Simulation summary

crystal & space group & theory & volume [Å³/atom] \\
\hline
FePd2Pt & P4/mmm & DFT (PBEsol) & 14 \\